First-principles data

According to PBEsol on rescaled r²SCAN geometries, cleavage along the (110) plane of O2 Ti1 (I41/amd, #141) (anatase structure, cut between atomic planes 1.34 Å apart, with Ti and O outermost on both sides) (remark: not checked against measurements) has a rigid decohesion energy (sum over both surfaces, no relaxation) of 4.46 J m-2 and a maximum traction under rigid separation (estimated at the r2SCAN peak-traction opening) of 32.0 GPa.
According to ωB97M-V/SMD//B3LYP-D4, breaking of the Si–O bond in the SiO2 model compound Si(OSiH3)(OH)2-OSiH3 by HF combined with H3PO4 under aqueous conditions (3 further explicit waters, etchant at 1 mol/L, its parts already together, associative path) (remark: this method missed its lab check) has a ΔG of the product complex vs. separated reactants (25 °C) of 15.5 kJ mol⁻¹.
At the DD-r²SCAN level, Be on B's site in cubic BAs (F-43m) (in its lowest form at each charge) (remark: not checked against measurements) shows a V_rel (q = -1, E_F = VBM) of 5.4 Å3, a relaxation volume ΔV_rel of the -1 charge state, Fermi energy at the conduction band edge of 6.5 Å3, a formation energy shift per percent of tensile biaxial (001) strain, q = -1, at E_F = E_V of -76 meV/% and a dE_f/dε (uniaxial stress ∥ [110], tensile ε > 0, q = -1, E_F = E_VBM) of -37 meV/%.
At the DFT (r2SCAN) level, an O atom (bonded to 4 Zn; 3.31 Å from the defect) at interstitial H (charge -1; as H on metal; nearest metals Zn at 1.7 Å, Zn at 1.7 Å, Zn at 2.6 Å, Zn at 2.7 Å and Zn at 2.9 Å) in amorphous ternary oxide containing indium and zinc in a mole ratio of 1 to 2 (remark: such values missed their lab check; a learned potential made the glass; usually not the lowest form at this charge; includes a lasting rearrangement of the glass; the sign means little, as η is near 1) shows an electric quadrupole coupling constant C_Q of the O-17 nucleus of 2.24 MHz and an asymmetry parameter of the nuclear quadrupole interaction of 0.95.
At the HISS level, H_i defect in amorphous In-Sn oxide, cation ratio In:Sn = 5:1 (18 sampled sites that can trap electrons, Fermi level at the conduction band minimum) (remark: a learned potential made the glass; not checked against measurements) shows a percentage of sites whose stable charge state is +1 of 100 %.
At the RPBE level, diffusion of the interstitial B along the Σ5 (310)[001] symmetric tilt grain boundary in fluorite CoSi2 (remark: not checked against measurements; a path might leave an antisite behind) shows a migration activation energy E_a,m parallel to [001] of 1.50 eV and a migration activation energy E_a,m parallel to [1-30] of 1.96 eV.
At the r²SCAN+rVV10 level, the reaction O-H* + Ti(NMe2)4 → O-Ti(NMe2)3* + HNMe2 (first ligand exchange) on hexagonal La2O3(0001) hydroxylated to 10.0 OH/nm² (1.20 nm² cell) shows a change in activation energy on including ZPE, with the adsorbed state as the initial state of -0.12 eV, a zero-point energy correction to the transition-state energy relative to the separated reactants of -0.06 eV, a zero-point correction to E_ads before reaction of 0.05 eV and a ZPE(separated products) − ZPE(separated reactants) of 0.05 eV.
At the HSE06-D3(BJ)//r²SCAN+rVV10 level, the etch reaction MnCl2(s) + HCOOH(g) → MnCl(HCOO)(g) + HCl(g) of MnCl2(s) (R-3m) (remark: only r2SCAN+rVV10 has a lab check's verdict) shows a ΔE_overall per atom removed of 2.65 eV.
At the r²SCAN+rVV10 level, the reaction B-O + H2S → B-SH + H-O of one molecule with one B-O bond in borophosphosilicate glass (Si28B6P4O75, B:P:Si = 3:2:14) (at one 1.36 Å bond picked for a low product, with the attacked B bonded to 3 O, and the leaving O to 1 B and 1 Si at an angle of 149° to the bond) (remark: not checked against measurements; the glass is a bond-switching model) shows an energy of the unreacted molecule adjacent to the bond vs. the isolated molecule and guest-free glass of -0.34 eV.
At the r²SCAN+rVV10 level, the reaction O-Zr(NEtMe)3* + NH2 → O-Zr(NEtMe)2(NMeCHMe)* + NH3 (hydrogen abstraction by a radical; following O-H* + Zr(NEtMe)4 → O-Zr(NEtMe)3* + HNEtMe; the grafted Zr is bonded to one O and one OH of the surface) on α-cristobalite SiO2(101) slab with 4.9 single Si–OH groups per square nanometer of surface (1.63 nm² cell) (remark: the saddle may be that of another motion; so low a frequency is only rough) shows an imaginary wavenumber of the transition state (lower limit) of 69 cm-1.
At the r²SCAN+rVV10 level, the band of the torsion of CH3 bonded to N (mixed with the skeletal bend at Hf bonded to two Ge and three N; 4 modes per cell) at the reacting site after the step Hf(NMe2)4 → Hf(NMe2)3* + NMe2* on bare Ge(100), with buckled dimers (p(2×2)) (1.3 nm² cell) (remark: the product may have lower forms) shows an intensity-weighted ⟨ν̃_harm⟩ of 328 cm-1 and a harmonic wavenumber after deuteration (H → D) of 278 cm-1.
At the DFT (r2SCAN) level, Ni-site Ru at the (111) twin boundary in NiSi (MnP structure type) (substituting on the most open Ni site, one solute atom per 1.14 nm²) (remark: not checked against measurements) shows a solute segregation energy, referenced to a substitutional site in bulk NiSi (negative values favour segregation) of -0.33 eV.